DFT results

Compound & Case & Theory & Remark & Isotropic ⁶⁹Ga hyperfine coupling a [MHz] & Axial ⁶⁹Ga hyperfine coupling b (A∥ = a + 2b) [MHz] \\
\hline
α-GaN & Ga-on-N antisite defect, charge 0, spin 1, about C3v symmetry, nucleus: Ga with 4 Ga at 2.22 to 2.31 Å, part of the defect and with the most spin & r²SCAN on HSE06 geometries & the isotropic part lacks core polarization; in a test radical the isotropic part was over 25% off the all-electron value & -95.8 & -69.3 \\